Calculated properties

## Ti2Sc2O7 [C2/m, No. 12]
DD-RSH-CAM results
calculated band gap Eg: 7.05 eV

## (20-1)-oriented BiCaO2Cl surface [P21/m, No. 11]
r2SCAN meta-GGA results
γ_surf: 0.41 J/m²

## zinc-blende AlP [F-43m], carriers: holes
HSE06 with spin-orbit coupling where it matters, at 300 K results
hole density-of-states effective mass (HSE06): 1.58 m₀

## (10-10)-oriented SnGd2 surface [P63/mmc, No. 194]
r2SCAN meta-GGA results
γ_surf: 1.01 J/m²

## SrGa4O7 [C2/c]
HSE06 hybrid DFT results
formation energy per atom: -2.19 eV/atom

## RbTaSBr4 [C2], element: Li
the filling of voids (r2SCAN+rVV10) results
number of Li atoms inserted per formula unit: 2

## Nb2MgB6 [P6/mmm, No. 191], copper dissolved at low concentration
r2SCAN meta-GGA results
ΔH_sol(Cu): 1.34 eV
solution enthalpy ΔH_sol of Cu at the solid solubility limit: 1.34 eV
volume change per Cu solute atom: -0.7 Å3
ΔH_sol(saturation) − ΔH_sol(elemental reference): 0.00 eV

## perovskite ScTbO3
r2SCAN meta-GGA results
shear modulus G: 90 GPa
elastic modulus: 232 GPa

## Zn2SiSe4 [I-4, No. 82]
HSE06 hybrid DFT results
calculated band gap Eg: 2.77 eV

## InMn3N [Pm-3m, No. 221]
GGA-PBEsol results
shear modulus G: 122 GPa
elastic modulus: 302 GPa

## (210)-oriented Ga2SiSe surface [Pna21, No. 33]
r2SCAN meta-GGA results
remark: may be polar
γ_surf: 0.67 J/m²

## La2Rh3Ge [R-3m]
r2SCAN meta-GGA results
shear modulus G: 36 GPa
elastic modulus: 98 GPa

## AgMg2AlSe4 [I-42m]
HSE06 hybrid DFT results
calculated direct gap Eg^dir: 2.95 eV
calculated band gap with SOC: 2.88 eV

## Nb5P4 [I4/m, No. 87]
r2SCAN meta-GGA results
net magnetization: 0.00 μ_B/atom

## CdSiN2 [Pna21, No. 33], start: r²SCAN
GW (G0W0@r2SCAN) results
calculated band gap Eg: 3.02 eV

## V16Mg3PbO36 [I4, No. 79]
r2SCAN+U results
atomic volume: 11.7 Å^3/atom